DFT results

Calculations on the Nb-Mo-Al compound Nb6Mo5Al (space group Immm) with r²SCAN yield a calculated band gap of 0.00 eV. With HSE06, we obtain for Mo5Ru3Ni2 (space group Cm) (at 7.5 GPa) a calculated band gap of 0.00 eV. Calculations on Co2PdGeSi2 (space group P4/mmm) with LAK yield a reflectance at 589 nm of 53.06 %, a refractive index at 589 nm of 2.647, an extinction coefficient at 589 nm of 3.043, a refractive index at 193 nm of 2.459 and an extinction coefficient at 193 nm of 2.716. With HSE06, we obtain for chalcopyrite ZnGeAs2 (pressure: 0.5 GPa) a calculated smallest direct gap of 1.074 eV. In experiments on ZnGeAs2 (chalcopyrite, I-42d) at ambient pressure, the band gap is 1.15 eV (at Γ). With HSE06@PBE, we obtain for SnCdO2 (space group P21/m) a calculated smallest direct gap of 1.698 eV. With GFN1-xTB (tight binding), we obtain for TiPt2SSe5 (space group P3m1) (biaxially strained by +2% in the (0001) plane) (remark: doubtful: it relaxed to a cell whose proportions differ from the given one's by over 8%) a volume of 18.7 Å³ per atom. Calculations on K4Au2PBi (space group Amm2) (-1% uniaxial strain along [100]) with DD-r²SCANH yield a calculated band gap of 1.79 eV. Calculations on scandium calcium tantalum oxide (ScCa2TaO6) (space group Fm-3m) with PBEsol (remark: without LO-TO splitting) yield a top optical phonon of 909 cm⁻¹. With r²SCAN, we obtain for ZnHg4Se2Te3 (space group I-4m2) (on the lattice of CdHg4Se2Te3) a calculated band gap of 0.00 eV. With PBEsol, we obtain for palladium platinum nickel silicide (PdPtNiSi3) (space group Pmm2) an energy of formation of -0.39 eV per atom. With r²SCAN, we obtain for Cs2MoBr5I (space group I4mm) (cell parameters taken from Rb2MoBr5I) a net moment of 0.22 μB per atom. Calculations on tetragonal SrCuO2 (pressure: 8 GPa) with SevenNet-l3i5 (machine-learned potential) yield a volume of 12.7 Å³ per atom. Calculations on the V-Mn-Co-Pd compound VMnCoPd (space group Pmmm) with LDA (remark: doubtful) yield a volume of 11.6 Å³ per atom. With r²SCAN, we obtain for strontium gallium silicide (Sr4GaSi3) (space group Pmm2) (uniaxially strained by +1% along [001]) a volume of 28.8 Å³ per atom. Calculations on SnSbSe (space group Pnna) (on the lattice of SnAsSe) with r²SCAN+rVV10 yield a calculated band gap of 1.07 eV. Calculations on the Hg-Sn compound Hg5Sn3 (space group P4/mmm) with AM05 (remark: doubtful) yield a density of states within about 0.2 eV of the Fermi level of 0.426 states/eV per atom. Calculations on strontium cadmium antimonide (SrCd2Sb2) (space group P-3m1) with PBEsol yield a density of states within about 0.2 eV of the Fermi level of 0.028 states/eV per atom, a shear modulus (Hill average) of 18.19 GPa, a Young's modulus (Hill average) of 47.81 GPa, an elastic constant C11 of 81.31 GPa, an elastic constant C12 of 30.13 GPa and an elastic constant C13 of 25.46 GPa. Calculations on As2SSe2 (space group C2/m) (at 0.5 GPa) with r²SCAN+D3(BJ) yield a lattice constant a of 13.49 Å, a lattice constant b of 3.666 Å, a lattice constant c of 9.351 Å, a density of 4.910 g/cm³ and a mean distance to the nearest neighbour of 2.399 Å. Calculations on La2Cu2AlInGa4 (space group Pmm2) (+1.5% biaxial strain in the (100) plane, other dimensions held) with MACE-MPA-0 (machine-learned potential) yield an energy relative to the unstrained cell of 4.561 meV/atom and a mean in-plane stress, positive in tension of 2.305 GPa. With LAK, we obtain for TiZr3O8 (space group P-4m2) (remark: doubtful: it includes the strain energy of another functional's geometry) an energy of formation of -3.61 eV per atom. Calculations on uranium cadmium oxide (UCdO4) (space group Cmmm) (+2.4% strain along [001], no Poisson relaxation) with SCAN yield an energy relative to the unstrained cell of 8.359 meV/atom and a uniaxial stress, positive in tension of 8.112 GPa. With PBEsol, we obtain for the Mn-Ir-Co-Sn compound MnIrCoSn (space group F-43m) a volume of 14.2 Å³ per atom. With HISS, we obtain for the Sr-Ag-Zn compound SrAg4Zn (space group P-6m2) (biaxially strained by +2% in the (0001) plane) a calculated band gap of 0.00 eV. With MACE-MPA-0 (machine-learned potential), we obtain for inverse Heusler Fe2CoGe (biaxially strained by +1% in the (110) plane) an energy relative to the unstrained cell of 2.645 meV/atom and a mean in-plane stress, positive in tension of 3.500 GPa.